Calculated properties

| compound | symmetry | theory | resistivity at 300 K [μΩ cm] |
|---|---|---|---|
| tetragonal GaNbIr2 | I4/mmm | DFT-r2SCAN | 32 |
| Ni3ZnInS2 | R-3m | DFT-r2SCAN | 17 |
| tetragonal Au2SrSi2 | I4/mmm | DFT-PBEsol | 15 |
| hexagonal Sn3Ni2Li | P-6m2 | DFT-r2SCAN | 12 |
| tetragonal Rh2LaGe2 | I4/mmm | DFT-PBEsol | 25 |
| trigonal PtPd2Li3 | P-3m1 | DFT-r2SCAN | 4 |
| B2 ScAl | Pm-3m | DFT-PBEsol | 16 |
| tetragonal RhNiCa2H5 | P4/mmm | DFT-r2SCAN | 5 |